| Compound | Space group | Case | Theory | Remark | E_vac − E_CBM [eV] | experiment |
|---|---|---|---|---|---|---|
| InGaSSe | R3m | sheet, 1 layer | HSE06@PBE | - | 4.22 | - |
| GeSb2Se4 | No. 160 | atomically thin sheet, 1 layer thick | r2SCAN+rVV10 | doubtful | 4.67 | - |
| β-lead fluoride | - | (111) surface plane, film thickness 13.8 Å | LDA | - | 2.85 | - |
| Bi2Te2Se | - | atomically thin sheet | PBEsol | - | 4.60 | - |
| CaMg2Sb2 | No. 164 | (0001) surface plane, film thickness 7.5 Å | HSE06@PBE | - | 2.05 | - |
| zinc-blende indium phosphide | No. 216 | (110) surface plane, film thickness 12.5 Å | PBEsol | - | 4.13 | electron affinity 4.38 eV (single crystal, (110) face, photoelectric threshold minus gap) |
| rock-salt silver bromide | - | (001) surface plane, film thickness 11.7 Å | HSE06@PBE | - | 4.30 | AgBr (Fm-3m): electron affinity 3.5 eV |
| InAl2AsSb2 | No. 156 | (11-20) surface plane, film thickness 8.7 Å | HSE06 | - | 3.81 | - |
| B1 sodium chloride | - | (110) surface plane, film thickness 16.1 Å | PBE | - | 1.95 | NaCl (rock salt, Fm-3m): electron affinity 0.5 eV (single crystal, from lowering of Na work function at Na colloids in NaCl, photoconductivity versus photoemission threshold) |
| LaBiI6 | - | atomically thin sheet | PBE | - | 3.69 | - |
| SnPbSeTe | No. 129 | (100) surface plane, film thickness 6.6 Å | HSE06 | - | 3.80 | - |
| MgZnTe2 | P3m1 | (11-20) surface, 11.2 Å film | PBE0@PBE | - | 2.95 | - |
| alpha-thorium silicate | - | (110) surface plane, film thickness 5.0 Å | HSE06 | - | 2.53 | - |
| hexagonal lanthanum oxide | - | (0001) surface plane, film thickness 12.1 Å | PBEsol | - | 1.55 | La2O3 (P-3m1): electron affinity 1.9 eV |
| ScInO3 | No. 12 | (100) surface plane, film thickness 11.5 Å | LDA | - | 4.81 | - |
| InAs | - | (110) film, about 11 Å thick, with Sb for the outermost As | r²SCAN | - | 3.95 | - |